Computed values

formula; symmetry; case; method; remark; result; experiment
rhombohedral Fe-Pd compound FePd; #166; -; rMS-RPBEl; -; "DOS near E_F (about ±0.2 eV) 0.895 states/eV per atom; average band velocity magnitude at E_F 3.953 10⁵ m/s; spin polarisation in the vicinity of the Fermi level -67.70 %; largest single-site spin moment (m_max) 3.071 μB"; FePd (CuAuI type, P4/mmm): ordered moment = 2.85 μB (for Fe)
monoclinic Ti-W-Al compound Ti2WAl2; #12; under 10 GPa pressure; DFT-PBEsol; -; DOS near E_F (about ±0.2 eV) 0.660 states/eV per atom; -
rhombohedral manganese molybdenum nitride (Mn2MoN); #166; -; N12; not the ground state; "DOS near E_F (about ±0.2 eV) 0.972 states/eV per atom; average band velocity magnitude at E_F 2.937 10⁵ m/s; spin polarisation in the vicinity of the Fermi level -0.95 %; largest single-site spin moment (m_max) 1.415 μB; total energy with respect to the P-6m2 structure 62.75 meV atom⁻¹"; -
trigonal indium telluride (InTe2); #164; (10-10) in-plane biaxial strain of +1%; DFT (LDA); -; "DOS near E_F (about ±0.2 eV) 0.539 states/eV per atom; average band velocity magnitude at E_F 8.113 10⁵ m/s; energy relative to the unstrained structure 1.307 meV atom⁻¹; average of the two in-plane principal stresses (tension taken as positive) 0.724 GPa"; -